DFT results

According to r2SCAN ΔSCF on HSE06 geometries, a C atom (bonded to 1 H at 1.10 Å and 3 Si at 1.92 to 1.97 Å; bonded to the added H; 3.8 Å into the 4H-SiC from the interface at the Si face (0001) of 4H-SiC) at interstitial H (charge +1; 4.5 Å into the 4H-SiC from the interface at the Si face (0001) of 4H-SiC) in a stack of SiO<sub>2</sub>/4H-SiC (polar faces, model 3) (remark: atoms' shifts narrowly missed their lab check; one small model of the interface) has a C 1s CLS vs. the same atom with the defect absent of 1.72 eV.